[PBEsol on HSE06 geometries] diamond-cubic germanium (#227), substitutional Cu dopant (Cu_Ge), at the measured lattice, charge 0, spin 1/2, about Cs symmetry, nucleus: Ge with 1 Cu at 2.30 Å and 3 Ge at 2.45 Å, 2.3 Å from the atom with the most spin (remark: probably depends on the cell's size; sensitive to the k-mesh): Voronoi atomic spin population ρ = 0.007 electrons
[rev-vdW-DF2] elementary step CH2* → CH* + H* on the Si-terminated (10-12) surface of TaSi2 at a preadsorbed Si coverage of 15.7 nm⁻², supercell area of 1.53 nm² (remark: not checked against measurements; the surface itself rearranges; the layer rearranges into a higher form than its reference, and a lower one may exist; an adsorbed state may be short-lived; the layer has a lower arrangement that the search missed; the layer is metastable): ΔE_rxn (species adsorbed separately) = 0.27 eV
[RPBE on r²SCAN geometries] zirconium disilicide (ZrSi2) (#63), Sn diffusion via vacancies, Si-site substitution with a V_Si partner, c < a < b setting (remark: the same calculation in r2SCAN missed its lab check): diffusion activation energy at constant vacancy concentration = 0.87 eV
[r²SCAN+rVV10] β-Si3N4(0001) covered with NH2 (6.0 nm⁻²) and NH (6.0 nm⁻²), band of the N-H stretch of hydrogen-bonded NH bonded to two B and Si (one mode per cell) at the reacting site after the step N-H* + B2H6 → N-B2H5* + H2, 1.5 nm² surface cell (remark: such values missed their lab check in r2SCAN+rVV10; the product may have lower forms): harmonic vibrational wavenumber ν̃ = 3143 cm⁻¹, harmonic frequency ω of the deuterated analog (D for H) = 2300 cm⁻¹
[DFT-HSE06] MgZnO2 (#26), Nb-on-Mg substitution (Nb_Mg), ordered phase of the alloy (remark: a less sure level): emission linewidth at 300 K for hole capture by the +2 charge state = 0.77 eV
[PBEsol on HSE06 geometries] wurtzite AlN (P63mc), K on Al's site, charge -1, spin 1/2, about Cs symmetry, nucleus: Al with 4 N at 1.87 to 1.91 Å, 1.91 Å from the atom with the most spin (remark: the isotropic part lacks core polarization): ²⁷Al isotropic hyperfine coupling constant = -15.4 MHz, ²⁷Al dipolar hyperfine coupling b (A∥ = a_iso + 2b) = 0.66 MHz
[transition-state theory on HSE06-D3(BJ)//r²SCAN+rVV10 with a ωB97M-V cluster correction] α-cristobalite SiO2(101) surface with 4.9 single silanol groups/nm², reaction O-H* + B(OMe)3 → O-B(OMe)2* + MeOH (first ligand exchange), cell area 1.63 nm² (remark: r2SCAN+rVV10 missed its lab check on barriers): log10 of the rate constant (s⁻¹) for reaction from the adsorbed state at 100 °C = -3.4, log10 of the rate constant (s⁻¹) for reaction from the adsorbed state at 200 °C = -0.3, log10 of the rate constant (s⁻¹) for reaction from the adsorbed state at 300 °C = 1.8, log10 of the rate constant (s⁻¹) for reaction from the adsorbed state at 400 °C = 3.2
[HSE06 on r²SCAN geometries] amorphous GaZnO_x (Ga/Zn = 2/1), O atom (bonded to 3 Ga; 3.23 Å from the defect) at an O vacancy (charge 0; the missing O was bonded to 2 Ga and 1 Zn; nearest metals Ga at 1.5 Å, Ga at 1.6 Å, Zn at 3.3 Å, Ga at 3.3 Å and Ga at 3.5 Å) (remark: such values missed their lab check; a learned potential made the glass; the sign means little, as η is near 1): ¹⁷O NMR quadrupolar coupling parameter C_Q = 5.02 MHz
[RPBE//rev-vdW-DF2] WCl5* → WCl4* + Cl* on tetragonal WSi2(112), Si-terminated, 4.8 CH3 nm⁻² precoverage, supercell area of 1.24 nm² (remark: an adsorbed state may be short-lived; the surface itself rearranges; the layer rearranges into a higher form than its reference, and a lower one may exist; getting through the layer probably has a higher barrier; the reactant is unbound in this method, so this means little): activation energy from the adsorbed reactant = 2.34 eV
[r²SCAN with a full core hole] amorphous indium gallium zinc oxide with an atomic ratio of In:Ga:Zn = 2:3:1, O atom (neighbours Ga at 1.82 Å (which has 4 O), Zn at 1.94 Å (4 O), In at 2.08 Å (5 O)), defect-free quenched configuration #8, spectral broadening 1 eV, measured ZnO peak used as the energy calibration standard (remark: such values missed their lab check; a learned potential made the glass): 5th peak energy in O K-XANES (of 5 peaks) = 545.2 eV
[DFT-HSE06] polar orthorhombic (Pca21) Hf0.5Zr0.5O2 with Ag on 6.25% of the cation sites and compensating vacancies on 4.69% of the O sites, stress-free, one quasi-random Hf15Zr15Ag2O61 cell, single domain, axis 1 the long one and 3 along the polarization as counted from fluorite (remark: not checked against measurements): elastic stiffness coefficient c11 (Voigt notation) = 266 GPa, elastic stiffness coefficient c22 (Voigt notation) = 370 GPa, elastic stiffness coefficient c33 (Voigt notation) = 385 GPa, elastic stiffness coefficient c23 (Voigt notation) = 130 GPa, elastic stiffness coefficient c13 (Voigt notation) = 100 GPa, elastic stiffness coefficient c12 (Voigt notation) = 129 GPa
[RPBE] diffusion of the pair of substitutional Cu and a vacancy on Ni sites along the (011) twin boundary in MnP-type NiSi (remark: not checked against measurements): segregation energy relative to the same defect in bulk NiSi (negative = favourable) = -0.46 eV
[r²SCAN+rVV10] wurtzite ZnO with Na on 25% of the cation sites and Al on 25% of the cation sites, stress-free, one quasi-random Zn24Na12Al12O48 cell, uniform polarization reversal through the layered hexagonal structure (remark: not checked against measurements): polarization reversal barrier = 51.2 meV per formula unit, energy of the switched state relative to the initial state, with the dopant sites unchanged = -9.8 meV per formula unit, spontaneous polarisation along c, taken as half the switched charge = 79.1 μC/cm2
[r²SCAN+rVV10] Si(100)-(2×1), with one H on each dimer atom, etch step H2O2(g) → H2O (near the surface, with no covalent bond to it) + O (on the site's neighbour Si and a further Si), with the surface's Si-Si parted (the first reaction of H2O2 near the Si-Si back bond of (*Si)2(*SiH)SiH; biaxially strained by +2%), 1.23 nm² cell: TS bond distance of the O–O bond cleaved in the reaction = 1.74 Å, lower bound on the wavenumber of the unstable (imaginary) mode at the TS = 362 cm⁻¹
[RPBE//r²SCAN+rVV10] Br-covered ZrN(100) at a coverage of 1.2 Br atoms/nm², starting from the clean surface, reaction 1/2 Br2(g) → Br(surface), 0.84 nm² supercell (remark: not checked against measurements): average reaction energy from zero to this coverage = -2.59 eV
[DFT-r2SCAN] amorphous InGaO_x (In/Ga = 1/5), Ga atom (bonded to 4 O; 3.00 Å from the defect) at interstitial H (charge -1; as H on metal; nearest metals Ga at 1.5 Å, Ga at 3.0 Å, Ga at 3.0 Å, Ga at 3.2 Å and Ga at 3.3 Å) (remark: not checked against measurements; a learned potential made the glass; usually not the lowest form at this charge; without the cell's charged background, about 0.2 eV higher per unit of positive charge; with the core hole its sign may differ): Ga 1s binding energy shift without final-state effects, relative to the Ga average in the defect-free film = 0.40 eV, initial-state Ga 1s core-level binding energy shift relative to the same atom in the defect-free structure = -0.08 eV